- TiRh₂Al in I4/mmm, neutral vacancy on the Ti sublattice, 32-atom simulation cell: DFT-r2SCAN (remark: doubtful: the result may have an error that comes from the set-up or the analysis) avg. 1NN radial relaxation around the defect (+ outward, − inward) -0.013 Å
- MnPd2Ga in P4/mmm, neutral Pd-on-Ga antisite, 32-atom cell: DFT-PBEsol avg. 1NN radial relaxation around the defect (+ outward, − inward) 0.008 Å, maximum host-atom displacement Δr_max 0.093 Å